Calculated properties

Q: What does HSE06 give for a Si vacancy near the interface of Al2O3 on Si(001) (8.6 Å into the Si from interface 2, the lower (001) face of Si against Al2O3, at a site bonded to 4 Si) (remark: one site in one model; one charge is only metastable; a nearby site is lower; a lower state of another sort isn't counted; this method missed its lab check)?
A: The vertical charge transition level above the Si VBM (charge +2 → +1) is -0.08 eV, the Franck-Condon relaxation energy in charge state +1 after the vertical transition from +2 is 0.16 eV, the vertical charge transition level above the Si VBM (charge +1 → +2) is -0.42 eV, the Franck-Condon relaxation energy in charge state +2 after the vertical transition from +1 is 0.18 eV and the configuration-coordinate difference ΔQ between the +2 and +1 charge states is 3.6 amu^½ Å.

Q: What does HSE06 give for near-interface H interstitial in SiO2/Si(111) (2.0 Å deep in the amorphous SiO2 measured from interface #1, number of bonds: 1 to O for charge +1 e, 1 to Si for charge -1 e) (remark: one site in one model; its rebonding leaves an atom further out short of a bond; the defect moves or rebonds away from this site; this method missed its lab check; includes rebonding)?
A: The vertical charge transition level above the Si VBM (charge 0 → +1) is -0.08 eV, the Franck-Condon relaxation energy in charge state +1 after the vertical transition from 0 is 0.66 eV and the configuration-coordinate difference ΔQ between the +1 and 0 charge states is 4.0 amu^½ Å.

Task: estimate the HSE06 result for oxygen vacancy near the interface of silicon (001) with HfSiO4 (d = 1.2 Å into a-HfSiO4 from the lower Si(001) interface (interface 2), site bonded to 1×Hf + 1×Si) (remark: one site in one model; one charge is only metastable; this method missed its lab check; includes rebonding).
Answer: vertical charge transition level above the Si VBM (charge +1 → 0) 0.78 eV, Franck-Condon relaxation energy in charge state 0 after the vertical transition from +1 1.10 eV and configuration-coordinate difference ΔQ between the +1 and 0 charge states 8.3 amu^½ Å

Task: estimate the HSE06 result for Hf_Si close to the HfO2–Si(001) interface (2.7 Å into the Si from interface 2, the lower (001) face of Si against HfO2, at a site bonded to 4 Si) (remark: one site in one model; one charge is only metastable; not converged with the cell's size; includes rebonding).
Answer: vertical charge transition level above the Si VBM (charge -1 → 0) 1.15 eV, Franck-Condon relaxation energy in charge state 0 after the vertical transition from -1 0.19 eV and configuration-coordinate difference ΔQ between the 0 and -1 charge states 12.6 amu^½ Å